DFT results

LiFe2ZnAs2 (Pmma) by vdW-DF (remark: doubtful: it includes the strain energy of another functional's geometry) => E_form -0.09 eV atom⁻¹
Br2Pd (R-3m), sheet, number of layers: 1 by MACE-MPA-0 (machine-learned potential) (remark: doubtful: it includes the strain energy of another functional's geometry) => E_form -0.36 eV atom⁻¹
HfO4Sn (P21/m) by LDA => E_form -2.95 eV atom⁻¹
ordered Hf0.6Zr0.4N (R-3m) by r²SCAN => E_form -1.91 eV atom⁻¹
Nb2O8TiV (Cm) by LDA => E_form -2.94 eV atom⁻¹
GeSi10Sn (Pm) by RPBE (remark: doubtful: it includes the strain energy of another functional's geometry) => E_form 0.07 eV atom⁻¹
Li2AgF5 (Cmcm) by r2SCAN+SOC (remark: doubtful: it includes the strain energy of another functional's geometry) => E_form -2.12 eV atom⁻¹
Hf6O16SiSn (C2/m) by TPSS (remark: doubtful: it includes the strain energy of another functional's geometry) => E_form -3.17 eV atom⁻¹
Pb2TeSe, sheet by rev-vdW-DF2 => E_form -0.35 eV atom⁻¹
AlGaMgO4 (Imma) by PBE+D3(BJ) (remark: doubtful: it includes the strain energy of another functional's geometry) => E_form -2.60 eV atom⁻¹
Ag2HgSiTe4 (I-42m) by rev-vdW-DF2 (remark: doubtful: it includes the strain energy of another functional's geometry) => E_form -0.01 eV atom⁻¹
ordered MoS1.5Se0.5 (Cm) by rVV10 (remark: doubtful: it includes the strain energy of another functional's geometry) => E_form -0.84 eV atom⁻¹
CGe3Si2 (Imm2) by PBE+D3 => E_form 0.35 eV atom⁻¹
Ge3ZnO4 (Cmmm) by RPBE (remark: doubtful: it includes the strain energy of another functional's geometry) => E_form -0.63 eV atom⁻¹
wurtzite TeZn (P63mc) by PET-OMat-S (machine-learned potential) => E_form -0.47 eV atom⁻¹ [expt.: TeZn (F-43m): formation enthalpy = -30 kcal/mol (298 K)]
PdSSe (P21/c) by PBE (remark: doubtful: it includes the strain energy of another functional's geometry) => E_form -0.22 eV atom⁻¹